compound & case & functional & remark & result \\
\hline
bare Ru(0001) & ordered monolayer of the sulfonic acid C8H18O3S (R-SO3H → RSO3* + ½ H2, R = octyl), 4.54 molecules per nm², 2 per cell & optB88-vdW on rev-vdW-DF2 geometries & not checked against measurements & monolayer formation energy per molecule from the uncoated substrate and the vapor (negative values favorable) -2.74 eV \\
bare m-HfO$_{2}$(001) surface & ordered monolayer of the carboxylic acid C9H18O2 (R-COOH → RCOO* + H*, R = octyl, H* on a surface anion), molecules packed at 2.53 per nm², 2 to a cell & r2SCAN+rVV10 on rev-vdW-DF2 geometries & not checked against measurements; includes a rearrangement of the surface & monolayer formation energy per molecule from the uncoated substrate and the vapor (negative values favorable) -3.58 eV \\
unmodified gold (111) & ordered monolayer of the thiol C8H18S (R-SH → RS* + ½ H2, R = octyl), molecules packed at 5.49 per nm², 2 to a cell & BEEF-vdW on rev-vdW-DF2 geometries & not checked against measurements; without the metal adatoms that real thiolates bind; without the herringbone reconstruction & monolayer formation energy per molecule from the uncoated substrate and the vapor (negative values favorable) -0.28 eV \\
bare Mo(110) & ordered monolayer of the alkyne C8H6 (R-C≡CH → RCC* + ½ H2, R = phenyl), 4.09 molecules per nm², 2 per cell & BEEF-vdW on rev-vdW-DF2 geometries & not checked against measurements & monolayer formation energy per molecule from the uncoated substrate and the vapor (negative values favorable) -3.15 eV; work function Φ of the uncoated substrate 4.79 eV \\
clean TiO$_{2}$ anatase (101) & ordered monolayer of the thiol C11H24OS (R-SH → RS* + H*, R = 11-hydroxyundecyl, H* on a surface anion), molecules packed at 2.58 per nm², 1 to a cell & rev-vdW-DF2 & not checked against measurements; protons moved, so the layer isn't quite the equation's product & monolayer formation energy per molecule from the uncoated substrate and the vapor (negative values favorable) -1.73 eV; areal reaction energy ΔE/A (uncoated surface and gas as reference, ΔE < 0 favorable) -4.5 eV/nm² \\
hydroxylated α-Al$_{2}$O$_{3}$(0001) (15.3 bridging OH/nm²) & ordered monolayer of the aminosilane C14H16F17NSi (O-H* + R-SiMe2(NMe2) → O-SiMe2R* + HNMe2, R = 1H,1H,2H,2H-perfluorodecyl), molecules packed at 2.56 per nm², 2 to a cell & BEEF-vdW on rev-vdW-DF2 geometries & not checked against measurements & monolayer formation energy per molecule from the uncoated substrate and the vapor (negative values favorable) -0.80 eV \\
unmodified copper (111) & ordered monolayer of the sulfonic acid C4H10O3S (R-SO3H → RSO3* + ½ H2, R = butyl), molecules packed at 3.64 per nm², 1 to a cell & BEEF-vdW on rev-vdW-DF2 geometries & not checked against measurements & monolayer formation energy per molecule from the uncoated substrate and the vapor (negative values favorable) -0.82 eV; work function Φ of the uncoated substrate 4.99 eV \\
bare m-WO$_{3}$(001) surface & ordered monolayer of the carboxylic acid C11H5F17O2 (R-COOH → RCOO* + H*, R = 1H,1H,2H,2H-perfluorodecyl, H* on a surface anion), molecules packed at 3.69 per nm², 2 to a cell & rev-vdW-DF2 & not checked against measurements; protons moved, so the layer isn't quite the equation's product & monolayer formation energy per molecule from the uncoated substrate and the vapor (negative values favorable) -1.99 eV; areal reaction energy ΔE/A (uncoated surface and gas as reference, ΔE < 0 favorable) -7.4 eV/nm² \\
pristine (100) face of TiN & ordered monolayer of the carboxylic acid C11H5F17O2 (R-COOH → RCOO* + ½ H2, R = 1H,1H,2H,2H-perfluorodecyl), molecules packed at 2.8 per nm², 1 to a cell & BEEF-vdW on rev-vdW-DF2 geometries & not checked against measurements & monolayer formation energy per molecule from the uncoated substrate and the vapor (negative values favorable) -2.87 eV; work function Φ of the uncoated substrate 3.15 eV \\
unmodified silver (111) & ordered monolayer of the thiol C6H6S (R-SH → RS* + ½ H2, R = phenyl), molecules packed at 3.97 per nm², 2 to a cell & optB88-vdW on rev-vdW-DF2 geometries & not checked against measurements; without the metal adatoms that real thiolates bind & monolayer formation energy per molecule from the uncoated substrate and the vapor (negative values favorable) -1.12 eV \\
unmodified tungsten (110) & ordered monolayer of the phosphonic acid C12H27O3P (R-PO(OH)2 → RPO3* + H2, R = dodecyl), molecules packed at 3.54 per nm², 1 to a cell & r2SCAN+rVV10 on rev-vdW-DF2 geometries & not checked against measurements & monolayer formation energy per molecule from the uncoated substrate and the vapor (negative values favorable) -4.43 eV; work function Φ of the uncoated substrate 5.02 eV \\
α-quartz SiO2(0001) with 9.7 geminal silanols per nm² & ordered monolayer of the aminosilane C12H29NSi (O-H* + R-SiMe2(NMe2) → O-SiMe2R* + HNMe2, R = octyl), 3.25 molecules per nm², 2 per cell & BEEF-vdW on rev-vdW-DF2 geometries & not checked against measurements & monolayer formation energy per molecule from the uncoated substrate and the vapor (negative values favorable) -0.39 eV \\
bare Pt(111) & ordered monolayer of the thiol C8H18S (R-SH → RS* + ½ H2, R = octyl), 5 molecules per nm², 1 per cell & rev-vdW-DF2 & not checked against measurements & monolayer formation energy per molecule from the uncoated substrate and the vapor (negative values favorable) -2.00 eV; areal reaction energy ΔE/A (uncoated surface and gas as reference, ΔE < 0 favorable) -10.0 eV/nm²; work function Φ of the uncoated substrate 5.99 eV \\
bare Co(0001) & ordered monolayer of the alkyne C14H26 (R-C≡CH → RCC* + ½ H2, R = dodecyl), 4.76 molecules per nm², 1 per cell & optB88-vdW on rev-vdW-DF2 geometries & not checked against measurements & monolayer formation energy per molecule from the uncoated substrate and the vapor (negative values favorable) -3.21 eV \\
bare wurtzite ZnO(10-10) & ordered monolayer of the phosphonic acid C18H39O3P (R-PO(OH)2 → RPO3H* + H*, R = octadecyl, H* on a surface anion), molecules packed at 2.39 per nm², 2 to a cell & BEEF-vdW on rev-vdW-DF2 geometries & not checked against measurements; protons moved, so the layer isn't quite the equation's product & monolayer formation energy per molecule from the uncoated substrate and the vapor (negative values favorable) -4.15 eV \\
pristine (111) face of Cu$_{2}$O & ordered monolayer of the amine C18H39N (R-NH2 → RNH2*, R = octadecyl), molecules packed at 3.23 per nm², 1 to a cell & optB88-vdW on rev-vdW-DF2 geometries & not checked against measurements; a non-stoichiometric surface may be more stable; includes a rearrangement of the surface & monolayer formation energy per molecule from the uncoated substrate and the vapor (negative values favorable) -3.65 eV \\